First-principles data

Compound, System, Theory, Remark, (+1/0) charge transition level above the Ge VBM [eV]
regular Ge-Ge bond with added NH near the interface of nitrided GeO2 on Ge(001), "in the germanium, 1.1 Å away from interface 2", HISS, one site in one model; one charge is only metastable; a lower structure may be missing; the defect moves or rebonds away from this site; a nearby site is lower; a lower state of another sort isn't counted; the same calculation in HSE06 missed its lab check, -1.13